[GGA-PBEsol] In4GaAlN6 [No. 8] (remark: without LO-TO splitting): highest zone-center phonon frequency = 661 cm⁻¹
[GGA-PBE] BAlP2 [No. 160], (11-20)-oriented surface, 5.3 Å thick film: calculated band gap = 0.6 eV
[SevenNet-0+D3(BJ) (machine-learned potential)] SrB6 [Pm-3m], (110) surface, 11.8 Å film: surface energy = 2.6 J/m²
[GGA-PBE] Ni3Ga2Sb2 [No. 12]: shortest distance between two atoms = 2.408 Å
[GGA-PBEsol] Mg4ZnO5 [No. 166], neutral O-site vacancy (site 3 of 3), 40-atom simulation cell: mean outward shift of the defect site's first shell of neighbours = -0.040 Å, largest shift of a host atom = 0.127 Å
[SevenNet-0 (machine-learned potential)] La4BiSb [No. 107], (1 0 0)-oriented surface, 7.0 Å thick film: surface energy = 0.5 J/m²
[r2SCAN+D4] Hg2Zn3S4Se [No. 44], (0 1 0)-oriented surface, 4.0 Å thick film: ionization potential = 5.5 eV
[SCAN] Zn4SnGeSi2N8 [P1] (remark: doubtful: it includes the strain energy of another functional's geometry): energy of mixing from Zn2GeSiN4 and Zn2SnSiN4 in the Pc structure = 1.025 meV/atom
[LDA] SnGe [No. 166], Sb at the Sn position, 1 of 14 replaced (remark: doubtful: it includes the strain energy of another functional's geometry): substitution energy = 0.1 eV
[GGA-PBEsol] YCu2 [No. 74], neutral Cu-site vacancy, 24-atom simulation cell: density of states within about 0.4 eV of the Fermi level = 0.641 states/eV per atom
[BLYP] Li2NbBiO6 [R-3]: mean electron effective mass = 0.71 electron masses
[LDA] HfSSe [C2/m], sheet, 3 layers: hole mass (harmonic mean over directions) = 0.189 m_e
[PBE+D4] GaAlO3 [No. 148], (0001)-oriented surface, 13.4 Å thick film: ionization potential = 6.7 eV
[GGA-PBEsol] Al6TeSe3S2, atomically thin sheet: mean in-plane Young's modulus of the sheet = 71.09 N/m
[r²SCAN] Nb2W2CN3 [No. 6]: lattice constant a = 5.705 Å, lattice constant b = 2.922 Å, lattice constant c = 5.818 Å
[GGA-PBE] delafossite PdCoO2, (11-20)-oriented surface, 7.0 Å thick film: density of states within about 0.2 eV of the Fermi level = 0.635 states/eV per atom